Calculated properties

r2SCAN predicts that FeCoAl2 [Fm-3m] (at p = 5 GPa) has a V/N of 11 Å³/atom.
rev-vdW-DF2 gives Hf4SiC2As [P-6m2] a V/N of 16 Å³/atom.
LDA gives Mg2Zn2S3Se [Cmm2] a V/N of 21 Å³/atom.
PET-MAD-S 1.6 (machine-learned potential) predicts that PdAg5 [Cmmm] (biaxially strained by +1.6% in the (100) plane) has a V/N of 17 Å³/atom.
optB86b-vdW gives InGa4P3As2 [R3m] (at p = 1.5 GPa) a V/N of 22 Å³/atom.
HSE06 gives Ag3PSe4 [P-43m] a V/N of 26 Å³/atom.
r2SCAN+D3(BJ)-ATM gives Au2SnGeAs2 [P1] a V/N of 23 Å³/atom.
PBEsol gives MgNbCu4 [F-43m] a V/N of 13 Å³/atom.
r2SCAN+D3(BJ) predicts that K4H2ClBr [P2/m] (at p = 4 GPa) has a V/N of 23 Å³/atom.
rev-vdW-DF2 gives InGaSe2 [C2/c] a V/N of 26 Å³/atom.
vdW-DF3-opt2 predicts that La3As2P [P-3m1] has a V/N of 29 Å³/atom.
SevenNet-0+D3(BJ) (machine-learned potential) predicts that BaSeSO6 [R3] has a V/N of 20 Å³/atom.